DFT results

With vdW-DF2, we obtain for As5Cu3La3Mg3P [#157] a directionally averaged hole effective mass (harmonic mean) of 0.378 m₀.

With TASK, we obtain for ordered ZnS0.25Se0.25Te0.5 [#121] a directionally averaged hole effective mass (harmonic mean) of 0.319 m₀.